Calculated properties

Compound & Space group & Case & Functional & Remark & Highest-frequency Γ mode without LO–TO splitting [cm⁻¹] \\
\hline
RuV$_5$ & Cmmm, No. 65 & +0.75% isotropic strain within the (100) plane & GGA-PBEsol & without LO-TO splitting & 302 \\
Hf$_2$S$_5$SnTe & P1, No. 1 & - & rVV10 & without LO-TO splitting & 312 \\
AlF$_6$HgRb & P312, No. 149 & - & N12 & without LO-TO splitting & 556 \\
Ge$_2$Pb & P$\bar{3}$m1, No. 164 & - & PET-MAD-S 1.6 (machine-learned potential) & without LO-TO splitting & 255 \\
AuSeCl & P-1 & - & optPBE-vdW & without LO-TO splitting & 325 \\
KLiCu2Br4 & I222 & -0.5% uniaxial strain along [010] & HISS & without LO-TO splitting & 309 \\
Ti4ZnInN2 & P-6m2 & -2% uniaxial strain along [1-100] & GGA-PBEsol & without LO-TO splitting & 635 \\
CuSi & Immm, No. 71 & - & GAM & without LO-TO splitting & 452 \\
Ba3CaSe4 & Cmmm & - & PET-OMAD-S (machine-learned potential) & without LO-TO splitting & 164 \\
VZn$_3$ & Pm$\bar{3}$m, No. 221 & - & PET-OMAD-S (machine-learned potential) & without LO-TO splitting & 276 \\
BrClSr & P4/nmm, No. 129 & - & r²SCAN & without LO-TO splitting & 177 \\
Br$_4$Cs$_3$Fr & Cmmm, No. 65 & - & r²SCAN & without LO-TO splitting & 84 \\
Sr2LuWO6 & C2/m & +4.5% shear strain between [100] and [010] & GGA-PBEsol & without LO-TO splitting & 798 \\
ordered PbGe$_{0.75}$Sn$_{0.25}$ & P3m1, No. 156 & - & HSE06 & without LO-TO splitting & 210 \\
AgCaSn$_3$ & I4mm, No. 107 & - & GGA-PBEsol & without LO-TO splitting & 187 \\
Al$_3$GaO$_{10}$Si$_2$ & Pnn2, No. 34 & - & r²SCAN & without LO-TO splitting & 1094 \\